Computed values

r2SCAN+rVV10 predicts that Rh(111) under a methylated silica monolayer that faces it with 4 hydroxyl groups per Si8O12 cell (a proxy for a low-k dielectric) (remark: an idealized interface) has a shortest Rh-H distance of 2.35 Å, a shortest Rh-O distance of 2.27 Å, a shortest Rh-Si distance of 3.69 Å, a work function including the monolayer's own dipole of 3.47 eV and a Bader charge of the monolayer per cell of -0.13 e.

ωB97X-D3(BJ) predicts that gaseous RhH3⁺ (doublet, rearranged, cation of: rhodium trihydride) has a shortest Rh–H distance of 1.497 Å.